Computed values

crystal  space group  functional  ferroelectric double-well depth [meV per atom]
TmAg2SbS4  C2  r2SCAN+rVV10  -0.7